First-principles data

DFT (r2SCAN) predicts that sternbergite (AgFe2S3) has a rms displacement at 298 K (S, a) of 0.115 Å, a rms displacement at 298 K (S, b) of 0.122 Å and a rms displacement at 298 K (S, c) of 0.133 Å.
r2SCAN+rVV10 gives K2AuP in Cmcm a rms displacement at 298 K (K, a) of 0.168 Å, a rms displacement at 298 K (K, b) of 0.147 Å, a rms displacement at 298 K (K, c) of 0.173 Å, a rms displacement at 298 K (Au, a) of 0.162 Å, a rms displacement at 298 K (Au, b) of 0.120 Å and a rms displacement at 298 K (Au, c) of 0.125 Å.
DFT (r2SCAN) gives LiSr2Be(B2O5)(BO3) in P21/c, no. 14 a rms displacement at 298 K (O, a) of 0.102 Å, a rms displacement at 298 K (O, b) of 0.100 Å and a rms displacement at 298 K (O, c) of 0.101 Å.
r2SCAN+U gives angelellite (Fe4O3(AsO4)2) in P-1 a rms displacement at 298 K (O, a) of 0.083 Å, a rms displacement at 298 K (O, b) of 0.081 Å and a rms displacement at 298 K (O, c) of 0.083 Å.
DFT (r2SCAN) gives MgZnPdO4 in Imma, no. 74 a rms displacement at 298 K (Mg, a) of 0.069 Å, a rms displacement at 298 K (Mg, b) of 0.070 Å, a rms displacement at 298 K (Mg, c) of 0.072 Å, a rms displacement at 298 K (Zn, a) of 0.087 Å, a rms displacement at 298 K (Zn, b) of 0.066 Å and a rms displacement at 298 K (Zn, c) of 0.075 Å.
r2SCAN+rVV10 predicts that AuS in C2/m has a rms displacement at 298 K (Au, a) of 0.117 Å, a rms displacement at 298 K (Au, b) of 0.105 Å, a rms displacement at 298 K (Au, c) of 0.124 Å, a rms displacement at 298 K (S, a) of 0.105 Å, a rms displacement at 298 K (S, b) of 0.092 Å and a rms displacement at 298 K (S, c) of 0.134 Å.
DFT (r2SCAN) gives Ca4P2O in I4/mmm, no. 139 a rms displacement at 298 K (Ca, c) of 0.103 Å, a rms displacement at 298 K (Ca, perpendicular to c) of 0.111 Å, a rms displacement at 298 K (P, c) of 0.079 Å, a rms displacement at 298 K (P, perpendicular to c) of 0.099 Å, a rms displacement at 298 K (O, c) of 0.160 Å and a rms displacement at 298 K (O, perpendicular to c) of 0.070 Å.
DFT (r2SCAN) gives MoFe2B4 in Immm, no. 71 a rms displacement at 298 K (B, a) of 0.058 Å, a rms displacement at 298 K (B, b) of 0.064 Å and a rms displacement at 298 K (B, c) of 0.063 Å.
r2SCAN+rVV10 predicts that WO2F2 in Cmcm has a rms displacement at 298 K (W, a) of 0.060 Å, a rms displacement at 298 K (W, b) of 0.060 Å, a rms displacement at 298 K (W, c) of 0.088 Å, a rms displacement at 298 K (O, a) of 0.087 Å, a rms displacement at 298 K (O, b) of 0.089 Å and a rms displacement at 298 K (O, c) of 0.123 Å.
DFT (r2SCAN) gives Dy3CoGaSe7 in P63, no. 173 a rms displacement at 298 K (Se, c) of 0.094 Å and a rms displacement at 298 K (Se, perpendicular to c) of 0.095 Å.
DFT (r2SCAN) predicts that cementite-type Cr3C has a rms displacement at 298 K (Cr, a) of 0.055 Å, a rms displacement at 298 K (Cr, b) of 0.057 Å, a rms displacement at 298 K (Cr, c) of 0.061 Å, a rms displacement at 298 K (C, a) of 0.060 Å, a rms displacement at 298 K (C, b) of 0.069 Å and a rms displacement at 298 K (C, c) of 0.074 Å.
DFT (r2SCAN) gives AgRhGeS4 in Imma a rms displacement at 298 K (Ge, a) of 0.081 Å, a rms displacement at 298 K (Ge, b) of 0.092 Å, a rms displacement at 298 K (Ge, c) of 0.075 Å, a rms displacement at 298 K (S, a) of 0.080 Å, a rms displacement at 298 K (S, b) of 0.078 Å and a rms displacement at 298 K (S, c) of 0.077 Å.